Simulation summary

r²SCAN, of the electrons alone, at long wavelengths gives BaB2Se6 (space group Cmce) an optical birefringence of 0.167 and a real part of the refractive index of 2.435.

r²SCAN, of the electrons alone, at long wavelengths gives Hf(CN2)2 (hafnium carbodiimide) (space group C2/c) an optical birefringence of 0.806 and a real part of the refractive index of 2.053.